Simulation summary

When a surface Hf atom (bonded to 6 O, and to N of the adsorbate; 0.8 Å below the adsorbate-free surface's top heavy atom) beside intact adsorbed SiMe2(NMe2)2 on pristine monoclinic HfO₂(1̄11) (surface coverage 0.76 nm⁻²) is calculated with PBEsol ΔSCF on r²SCAN+rVV10 geometries (remark: its lab check passed, but had no case like this; at best metastable, as a reacted form is lower; less sure for a transition metal in a compound), the hafnium 4f7/2 core-electron binding energy shift (ΔCEBE) from the same level in the substrate is -0.12 eV.
We ran r²SCAN ΔSCF on r²SCAN+rVV10 geometries on a Hf atom (in Cl3Hf; bonded to 3 Cl, and to 2 N of the surface) of the adsorbed product of the step N-H* + HfCl4 → N-HfCl3* + HCl on AlN(101̄0) with one NH₂ adsorbed at each top-layer Al site and one H at each top-layer N site (surface coverage 1.08 nm⁻²) (remark: not checked against measurements; the product may have lower forms; less sure for a transition metal in a compound) and found that its Hf 4f7/2 XPS peak shift in binding energy, referenced to Hf with 4 bonded Cl neighbours in HfCl₄ vapour is -3.70 eV, its initial-state contribution to the hafnium 4f7/2 chemical shift from hafnium with 4 bonded chlorine neighbours in HfCl₄ vapour is -2.57 eV and its final-state contribution to the Hf 4f7/2 core-level shift relative to Hf bonded to 4 Cl in gas-phase HfCl₄ is -1.13 eV.
When a Hf atom (bonded to 4 F, and to Mo of the surface) of intact adsorbed HfF4 on clean Mo(110) surface (surface coverage 0.89 nm⁻²) is calculated with RPBE ΔSCF on r²SCAN+rVV10 geometries (remark: not checked against measurements; less sure for a transition metal in a compound), the Hf 4f7/2 chemical shift from hafnium bonded to 4 F in the free HfF₄ molecule, vacuum-referenced by adding the adsorbate-free surface's work function is -4.68 eV.
When a Hf atom (in C8H19HfN2; bonded to 2 N and C, and to 2 O of the surface) of the adsorbed product of the step O-Hf(NEt2)3* → O-Hf(NEt2)(NEtCHMe)* + HNEt2 (earlier: Hf(NEt2)4 binds at O-H and loses NEt2 as HNEt2) on (101) surface of α-cristobalite SiO₂ with a single-silanol density of 4.9 nm⁻² (surface coverage 0.61 nm⁻²) is calculated with r²SCAN ΔSCF on r²SCAN+rVV10 geometries (remark: not checked against measurements; the product may have lower forms; less sure for a transition metal in a compound), the core-level Hf 4f7/2 binding-energy shift (relative to Hf bonded to 4 N in gaseous Hf(NEt2)4) is 0.68 eV, the initial-state part of the Hf 4f7/2 shift (relative to Hf bonded to 4 N in gaseous Hf(NEt2)4) is 0.93 eV and the final-state (screening) part of the Hf 4f7/2 shift (relative to Hf bonded to 4 N in gaseous Hf(NEt2)4) is -0.25 eV.
When a Hf atom (in H7HfIN3Si; bonded to 3 N, and to 4 N of the surface) of the adsorbed product of the step Hf-N-H* + SiH2I2 → Hf-N-SiH2I* + HI (earlier: HfCl4 binds at N-H and loses Cl as HCl, then NH3 replaces the grafted group's Cl with NH2, releasing HCl (three times)) on β-Si3N4(0001) with 6.0 NH2 and 6.0 NH per nm² (coverage 0.67 per nm²) is calculated with HSE06 ΔSCF on r²SCAN+rVV10 geometries (remark: not checked against measurements; the product may have lower forms; less sure for a transition metal in a compound), the Hf 4f7/2 XPS peak shift in binding energy, referenced to Hf with 4 bonded Cl neighbours in HfCl₄ vapour is -4.96 eV.
When a Hf atom (bonded to 4 Cl, and to Co and 2 Si of the surface) of intact adsorbed HfCl4 on clean Si-Co-Si trilayer-terminated CoSi₂(111) (surface coverage 0.91 nm⁻²) is calculated with r²SCAN ΔSCF on r²SCAN+rVV10 geometries (remark: not checked against measurements; at best metastable, as a reacted form is lower; less sure for a transition metal in a compound), the Hf 4f7/2 chemical shift from hafnium bonded to 4 Cl in the free HfCl₄ molecule, vacuum-referenced by adding the adsorbate-free surface's work function is -2.94 eV, the Hf 4f7/2 BE shift due to initial-state effects, relative to Hf with bonds to 4 Cl in HfCl₄ vapor, with the adsorbate-free surface's WF added is -0.16 eV and the core-hole screening part of ΔEB(Hf 4f7/2) relative to Hf coordinated by 4 Cl in HfCl₄(g), with the adsorbate-free work function Φ added is -2.78 eV.
When a Hf atom (in C6H16HfN2; bonded to 2 N, and to 3 O of the surface) of the adsorbed product of the step O-H* + O-Hf(NEtMe)3* → (O)2Hf(NEtMe)2* + HNEtMe (earlier: Hf(NEtMe)4 binds at O-H and loses NEtMe as HNEtMe) on hydroxylated α-Al₂O₃(0001) (15.3 bridging OH/nm²) (surface coverage 0.73 nm⁻²) is calculated with HSE06 ΔSCF on r²SCAN+rVV10 geometries (remark: not checked against measurements; the product may have lower forms; less sure for a transition metal in a compound), the hafnium 4f7/2 photoemission binding-energy shift ΔEb, referenced to Hf bound to 4 N in tetrakis(ethylmethylamino)hafnium gas is -0.40 eV.
We ran HSE06 ΔSCF on r²SCAN+rVV10 geometries on a Hf atom (in Cl3Hf; bonded to 3 Cl, and to Si of the surface) of the adsorbed product of the step Si-H* + HfCl4 → Si-HfCl3* + HCl on Si₀.₅Ge₀.₅(100)-(2×1):H with one H per dimer atom (surface coverage 0.82 nm⁻²) (remark: not checked against measurements; one random arrangement of the alloy; the product may have lower forms; less sure, as electrons probably drifted into a level that the hole pulls down; less sure for a transition metal in a compound) and found that its Hf 4f7/2 XPS peak shift in binding energy, referenced to Hf with 4 bonded Cl neighbours in HfCl₄ vapour is -2.75 eV.